Simulation summary

We ran transition-state theory on HSE06-D3(BJ)//r²SCAN+rVV10 on the reaction SiH3CH3(g) → SiH2CH3* + H* (dissociative adsorption) at the two atoms of one dimer (bare Si and bare Si) on clean Si(001)-2x1 with its in-plane lattice constant changed by +1.5% (2.44 nm² cell) (remark: r2SCAN+rVV10 missed its lab check on barriers) and found that its lg(r/s⁻¹) per free surface site, gas → TS, 1 Torr, 400 °C is 4.5, its lg(r/s⁻¹) per free surface site, gas → TS, 1 Torr, 600 °C is 3.9, its lg(r/s⁻¹) per free surface site, gas → TS, 1 Torr, 800 °C is 3.6, its lg(r/s⁻¹) per free surface site, gas → TS, 1 Torr, 1000 °C is 3.4, its common logarithm of the rate constant in s⁻¹ for the adsorbed reactant to cross the barrier at 400 °C is 10.3 and its common logarithm of the rate constant in s⁻¹ for the adsorbed reactant to cross the barrier at 600 °C is 10.7.